Simulation summary

According to r²SCAN, MgZnSiS4 in Imma, #74 has a theoretical electronic band gap of 0.74 eV.